amorphous HfO2 with 6.7 OH per nm², reaction C8H17S* + H2O → OctSH + OH* at a full inhibitor layer of 1-octanethiol (bound by OctSH + OH* → C8H17S* + H2O; 4.2 per nm²), 1.19 nm² cell, gas at 10 Pa
functional: transition-state theory on r2SCAN+rVV10
remark: this method missed its lab check on layers' densities and losses; one patch of a glass that a learned potential made
log10 of the rate constant of desorption of the gaseous product in s⁻¹ (250 °C): 4.9
log10 of the reaction probability per collision (250 °C): -1.1

α-cristobalite SiO2(101) with 4.9 single silanols per nm², reaction O-H* + Ru(EtCp)2 → O-Ru(EtCp)* + EtCpH (Ru(EtCp)2 = bis(ethylcyclopentadienyl)ruthenium) at a full inhibitor layer of (dimethylamino)trimethylsilane (bound by SiMe3(NMe2) + H* → SiC3H9* + C2H7N; 2.5 per nm²), less one molecule per cell,, 1.63 nm² cell, gas at 10 Pa
functional: transition-state theory on rev-vdW-DF2//r2SCAN+rVV10
remark: not checked against measurements; the separated products may be too high; with estimated vibrations
log10 of the rate constant of desorption of the gaseous product in s⁻¹ (250 °C): 10.4